Calculated properties

Formula  Space group  System  Theory  Remark  Result
FeMnGe  P6_3/mmc  +2.25% shear, axes [1-100] and [0001]  DFT-PBEsol  -  mean density of states in a window of roughly ±0.2 eV centred on EF 0.752 states/eV per atom; spin polarization near the Fermi level 0.56 %; maximum atom-resolved spin moment 2.201 Bohr magnetons; total energy per atom referenced to zero strain 0.714 meV per atom; τ 0.856 GPa
RuWNiAl  F-43m  -  DFT-PBEsol  -  mean density of states in a window of roughly ±0.2 eV centred on EF 0.737 states/eV per atom; average band velocity magnitude at EF 2.982 10⁵ m/s; direction-averaged ωp 4.061 eV; product of resistivity and electron mean free path, averaged over directions 10.51 10⁻¹⁶ Ω m²
Mo3W2Al  Pm  (100) in-plane biaxial strain of +2%  TPSS  -  mean density of states in a window of roughly ±0.2 eV centred on EF 0.576 states/eV per atom
hcp metallic rhodium  P6_3/mmc  pressure: 1.5 GPa  rSCAN  -  mean density of states in a window of roughly ±0.2 eV centred on EF 1.654 states/eV per atom; average band velocity magnitude at EF 3.867 10⁵ m/s
Ir2B3  C2/m  uniaxial [001] strain of +1.5%, laterally clamped  DFT-r2SCAN  -  mean density of states in a window of roughly ±0.2 eV centred on EF 0.303 states/eV per atom; total energy per atom referenced to zero strain 2.137 meV per atom; uniaxial stress (+ tensile, − compressive) 4.454 GPa
SnSi4Ge5  R3m  -0.8% [0001] uniaxial strain  DFT-PBE  -  mean density of states in a window of roughly ±0.2 eV centred on EF 0.058 states/eV per atom
molybdenum monophosphide  P-6m2  ε_biax = +3.6% in the (0001) plane, all other strains zero  DFT-r2SCAN  -  mean density of states in a window of roughly ±0.2 eV centred on EF 0.466 states/eV per atom; average band velocity magnitude at EF 5.374 10⁵ m/s; total energy per atom referenced to zero strain 51.42 meV per atom; mean in-plane normal stress in the tension-positive convention 14.87 GPa
Ge2Al2Se5  P-3m1  -  rev-vdW-DF2  doubtful  mean density of states in a window of roughly ±0.2 eV centred on EF 0.040 states/eV per atom